DFT results

Compound	System	Method	Remark	Magnitude of the lateral cation–anion polar displacement at the film's mid-thickness [Å]	Magnitude of the out-of-plane cation–anion polar displacement at the film center [Å]
unsupported 5-cation-layer Hf₀.₅Zr₀.₅O₂ (011) slab cleaved from the antipolar Pbca phase	Miller indices referred to a 10.0 × 5.2 × 5.1 Å cell, alternating Hf and Zr planes, clean surface	r2SCAN+rVV10	not checked against measurements; it may have no barrier to the lower form; only metastable	0.027	0.016
free-standing (110) slab of tetragonal (P42/nmc) ZrO₂ with 6 cation layers	indices for (a, b, c) = (3.6, 3.6, 5.2) Å, substitutional NH on O sites, 1 per 26 Å² on each side	r2SCAN+rVV10	not checked against measurements; it may have no barrier to the lower form; only metastable	0.032	0.000
a free-standing (010) film of 6 cation layers cut from antipolar orthorhombic (Pbca) HfO2	indexed on a 10.0 × 5.2 × 5.0 Å cell, at +3% biaxial strain, bare	r2SCAN+rVV10	not checked against measurements	0.063	0.000
freestanding anatase-phase (I41/amd) TiO₂ nanosheet with (001) faces and 4 cation layers	pristine surface	r2SCAN+rVV10	not checked against measurements	0.022	0.000